Computed values

According to DFT-LDA, a neutral vacancy on the O sublattice (next to 3 Al and 1 Ga) in copper gallium aluminum oxide CuGaAl<sub>4</sub>O<sub>8</sub> (F-43m, no. 216) (28-atom cell) has an electronic DOS in a window of about ±0.4 eV centered on the Fermi energy of 0.052 states/eV per atom.

According to PBE+D3(BJ), an As dopant on a Se site in 1T-TiSe<sub>2</sub> (P-3m1, no. 164) (5.56% As) has an electronic DOS in a window of about ±0.4 eV centered on the Fermi energy of 0.334 states/eV per atom.

At the DFT (r2SCAN) level, IrNi<sub>7</sub>Ge<sub>2</sub>Si<sub>6</sub> (Pm, no. 6) shows an electronic DOS in a window of about ±0.4 eV centered on the Fermi energy of 0.275 states/eV per atom.

At the PBE+D3(BJ) level, a neutral S interstitial in 1T-NbS2 (P-3m1) (under +1% of biaxial strain in the (0001) plane, 27-atom cell) shows an electronic DOS in a window of about ±0.4 eV centered on the Fermi energy of 0.436 states/eV per atom.

At the LAK level, half-Heusler MgPtSb shows an electronic DOS in a window of about ±0.4 eV centered on the Fermi energy of 0.378 states/eV per atom.

At the DFT (PBEsol) level, a neutral Zr vacancy in C15 ZrMo2 (Fd-3m) (24-atom cell) shows an electronic DOS in a window of about ±0.4 eV centered on the Fermi energy of 0.833 states/eV per atom.

According to DFT (PBEsol), a Fe dopant on a vanadium site (site 1 of 2) in vanadium molybdenum nitride VMoN<sub>2</sub> (P3m1, no. 156) (12.5% Fe) has an electronic DOS in a window of about ±0.4 eV centered on the Fermi energy of 0.452 states/eV per atom, a spin polarization near E<sub>F</sub> of 6.26 %, a net spin magnetization integrated over the cell of 1.742 μB and a highest spin moment of any atom of 1.969 μB.

According to DFT (PBEsol), α-MoB has an electronic DOS in a window of about ±0.4 eV centered on the Fermi energy of 0.363 states/eV per atom.

According to DFT (r2SCAN), neutral Nb on the Ti site (next to 8 Si and 4 Ti) in niobium titanium silicide NbTi<sub>3</sub>Si<sub>4</sub> (Pmmm, no. 47) (32-atom cell) has an electronic DOS in a window of about ±0.4 eV centered on the Fermi energy of 0.562 states/eV per atom.

According to GFN1-xTB (tight binding), a neutral vacancy on the S sublattice in ZrSSe (P-6m2, no. 187) (24-atom cell) (remark: doubtful: it relaxed to a cell whose proportions differ from the given one's by over 8%) has an electronic DOS in a window of about ±0.4 eV centered on the Fermi energy of 0.649 states/eV per atom.

At the DFT-LDA level, a neutral Te-on-Se antisite (site 3 of 5) in a sheet of Hf2ZrSe5Te (27-atom cell) (remark: doubtful) shows an electronic DOS in a window of about ±0.4 eV centered on the Fermi energy of 0.156 states/eV per atom.

At the DFT (PBEsol) level, ordered W<sub>0.8</sub>Mo<sub>0.2</sub>C (Cm, no. 8) shows an electronic DOS in a window of about ±0.4 eV centered on the Fermi energy of 0.175 states/eV per atom.

According to DFT (PBEsol), a Ti dopant on a Zr site in Zr<sub>2</sub>CN (R-3m, no. 166) (1 in 14) has an electronic DOS in a window of about ±0.4 eV centered on the Fermi energy of 0.260 states/eV per atom.

According to rVV10, the hafnium nickel silicide HfNiSi<sub>2</sub> (Pmn2<sub>1</sub>, no. 31) has an electronic DOS in a window of about ±0.4 eV centered on the Fermi energy of 0.308 states/eV per atom.

According to DFT-LDA, an In dopant on a Cd site in CdSiCTe (R3m, no. 160) (1 in 7) has an electronic DOS in a window of about ±0.4 eV centered on the Fermi energy of 0.188 states/eV per atom.

At the rSCAN level, intermetallic ScSn<sub>3</sub> (P6<sub>3</sub>/mmc, no. 194) shows an electronic DOS in a window of about ±0.4 eV centered on the Fermi energy of 0.564 states/eV per atom.

According to DFT (PBEsol), cubic PdSe<sub>2</sub> has an electronic DOS in a window of about ±0.4 eV centered on the Fermi energy of 0.575 states/eV per atom.

According to WC, G-phase MnAl<sub>12</sub> has an electronic DOS in a window of about ±0.4 eV centered on the Fermi energy of 0.293 states/eV per atom.

According to optB88-vdW, a neutral vacancy on the Nb sublattice (3-fold site) in titanium niobium aluminum carbide Ti<sub>2</sub>NbAlC<sub>2</sub> (P3m1, no. 156) (48-atom cell) (remark: doubtful: the average over energy may be far from the value at the Fermi level itself, and can even change the other way) has an electronic DOS in a window of about ±0.4 eV centered on the Fermi energy of 0.382 states/eV per atom.

According to DFT (PBE), PdSeS (Pca2<sub>1</sub>, no. 29) (remark: doubtful) has an electronic DOS in a window of about ±0.4 eV centered on the Fermi energy of 0.150 states/eV per atom.

At the DFT (PBEsol) level, the lithium indium tungsten oxide LiInW<sub>2</sub>O<sub>6</sub> (Fm-3m, no. 225) shows an electronic DOS in a window of about ±0.4 eV centered on the Fermi energy of 0.234 states/eV per atom, a Voigt–Reuss–Hill shear modulus of 95.44 GPa, a Young's modulus (Voigt–Reuss–Hill average) of 250.7 GPa, a Γ-point frequency of the computational cell's topmost phonon branch of 830.2 1/cm, a ν<sub>VRH</sub> of 0.313 and a polycrystalline longitudinal sound velocity of 6.579 km s⁻¹.

According to DFT (PBE), Pt substituting for Co in fluorite-type CoSi2 (Fm-3m) (1 in 8) has an electronic DOS in a window of about ±0.4 eV centered on the Fermi energy of 0.303 states/eV per atom.

According to DFT (PBE), an Ag dopant on an In site in intermetallic HgIn (R-3m, no. 166) (1 in 16) (remark: doubtful: the k-mesh, or the interpolation on it, may be too coarse) has an electronic DOS in a window of about ±0.4 eV centered on the Fermi energy of 0.406 states/eV per atom.

According to DFT-LDA, the barium strontium niobium oxide BaSr<sub>2</sub>Nb<sub>3</sub>O<sub>9</sub> (P-3m1, no. 164) has an electronic DOS in a window of about ±0.4 eV centered on the Fermi energy of 0.235 states/eV per atom.